Within r2SCAN+rVV10, from the Fermi surface, Nb5B8Cl2 [P-3m1, no. 164] is found to have an average plasma frequency ωp of 5.15 eV.
TaMoTe [P4/nmm, no. 129] was studied in r2SCAN, from the Fermi surface, where its average plasma frequency ωp equals 3.75 eV.